compound; space group; system; theory; remark; result
gas-phase DEA reaction PtH2 + e⁻ → PtH⁻ + H; -; -; CCSD(T)//ωB97X-D3(BJ); not checked against measurements; thermochemical reaction threshold ΔE(0 K) 1.58 eV
In(EtCp) adsorbed on bare Cu(111); -; coverage 1.14 per nm², intact; vdW-DF2; -; shortest In-Cu bond length between adsorbate and surface 2.86 Å
alpha-alumina; -; Ca replacing Al (Ca_Al), charge -1; PBEsol; -; "smallest eigenvalue of the on-site force-constant matrix of Ca 12.9 eV/Å²; Ca self-force constant in the principal direction of intermediate stiffness 23.6 eV/Å²; largest eigenvalue of the on-site force-constant matrix of Ca 23.6 eV/Å²"
a-InGaZnO4 (cooling rate 3 K/ps); -; "O atom (bonded to 1 In and 2 Ga; 3.95 Å from the defect) at interstitial H (charge +1; as a hydroxyl; nearest metals Ga at 2.4 Å, In at 2.6 Å, Zn at 2.7 Å, Zn at 2.7 Å and Ga at 2.9 Å)"; r2SCAN; "such values missed their lab check; a learned potential made the glass"; "nuclear quadrupole coupling constant C_Q of ¹⁷O 5.88 MHz; quadrupolar asymmetry 0.40"
interstitial O near the interface of SiO2 on Si3N4; -; 1.9 Å into the amorphous SiO2 from interface 1, bonded to 2 Si at charge +2, bonded to 2 Si at charge -2; HSE06; "one site in one model; includes a wider rearrangement of the stack; the defect moves or rebonds away from this site; not converged with the cell's size; this method missed its lab check"; "+2/+1 trap level above the valence band edge of amorphous Si3N4 0.26 eV; depth of the (+2/+1) defect level below the conduction band edge of amorphous Si3N4 4.19 eV; +2/+1 trap level above the valence band edge of amorphous SiO2 2.67 eV; depth of the (+2/+1) defect level below the conduction band edge of amorphous SiO2 4.81 eV; +1/0 trap level above the valence band edge of amorphous Si3N4 0.83 eV; depth of the (+1/0) defect level below the conduction band edge of amorphous Si3N4 3.62 eV"
electron-induced fragmentation of a free TiCl3(OCH2CF3) molecule into TiCl3 + OCH2CF3⁺ + 2e⁻ with the ion in a rearranged structure; -; -; PBE0-D3(BJ)//ωB97X-D3(BJ); not checked against measurements; thermochemical reaction threshold ΔE(0 K) 11.79 eV
amorphous In-Ga-Zn oxide (In:Ga:Zn = 5:1:3); -; "In atom (bonded to 6 O; 3.88 Å from the defect) at interstitial H (charge -1; as a hydroxyl; nearest metals Zn at 2.6 Å, In at 2.6 Å, Zn at 3.0 Å, In at 3.0 Å and In at 3.2 Å)"; HSE06 on r2SCAN geometries; "such values missed their lab check, which had only other elements; a learned potential made the glass; it may ionize in a larger cell; metals trap two of the electrons, and in HSE06 such forms are almost never as stable as charge +1; includes a lasting rearrangement of the glass"; nuclear quadrupole interaction constant C_Q(¹¹⁵In) -240 MHz
Σ5 (110)/(7-10)[001] asymmetric tilt grain boundary in diamond-cubic Si; -; -; HSE06; not checked against measurements; GBE (grain boundary energy) 0.429 J/m²
gaseous SeCl(NEtMe); -; name: chloro(ethylmethylamido)selenium; ωB97X-D3(BJ); -; "Se Hirshfeld charge 0.16 e; Cl Hirshfeld charge -0.18 e; Hirshfeld charge of the ethylmethylamido group 0.01 e"
gas-phase reaction GeMe2(NH2)2 → GeMe2(NH2) + NH2; -; -; ωB97M-V//PBE0-D3(BJ); not checked against measurements; "BDE_298 364.2 kJ/mol; G(products) − G(reactants) at 298 K and 1 bar 314 kJ/mol; G(products) − G(reactants) at 500 K and 1 bar 280 kJ/mol; G(products) − G(reactants) at 700 K and 1 bar 246 kJ/mol"
CH4* dissociation to CH3* and H* on C54-phase TiSi2(131) with mixed Si/Ti termination (indexed with a < b < c); -; -; r2SCAN+rVV10//rev-vdW-DF2; not checked against measurements; surface reaction energy ΔE, each adsorbate in its own cell 0.35 eV
(111) face of TiN with a complete NH adlayer in the bulk-continuation nitrogen sites; -; reaction N-H* + MoO2Cl2 → N-MoOCl2(OH)*, 0.93 nm² cell, gas at 10 Pa; transition-state theory on optB88-vdW//r2SCAN+rVV10; "r2SCAN+rVV10 missed its lab check on sticking probabilities; crowded by its periodic images; the adsorbed molecule is an ion; the product can fall back, so it assumes a further step that takes 1 s"; "common logarithm of the net per-site reaction rate in s⁻¹ at 150 °C, competition from other reactions ignored -0.2; common logarithm of the net per-site reaction rate in s⁻¹ at 250 °C, competition from other reactions ignored -2.6; common logarithm of the net per-site reaction rate in s⁻¹ at 350 °C, competition from other reactions ignored -4.4; common logarithm of the net per-site reaction rate in s⁻¹ at 450 °C, competition from other reactions ignored -5.7"
MoSi2 (molybdenum disilicide); I4/mmm, #139; (112) slab, outer planes as cut: Si/Mo/Si/Si at depths of 0.0/0.6/1.3/2.0 Å, axes: 3.2 × 3.2 × 7.9 Å; r2SCAN+rVV10//rev-vdW-DF2; not checked against measurements; surface energy 2.82 J/m²
SiF2_ad → SiF_ad + F_ad on δ-Ni2Si (100) (Ni-terminated, axes b < a < c); -; -; rev-vdW-DF2; this method missed its lab check; "transition-state energy relative to the adsorbed reactant 0.89 eV; saddle-point energy with respect to the gaseous reactant -1.35 eV"
gaseous MoMeCl5; -; -; PBE0-D3(BJ); -; "R(Mo-C), central atom-ligand 2.150 Å; shortest Mo-Cl bond in the coordination sphere of the central atom 2.255 Å; largest Mo-Cl separation between central Mo and a ligand Cl 2.389 Å; intrinsic atomic orbital partial charge on the central molybdenum 1.25 e; Bader charge of the central Mo atom 2.14 e"
zinc blende AlN with Cr on 25% of the cation sites; -; stress-free, one quasi-random Al36Cr12N48 cell; r2SCAN; "not checked against measurements; an electronic state is unsure"; unit-cell dimension a 4.402 Å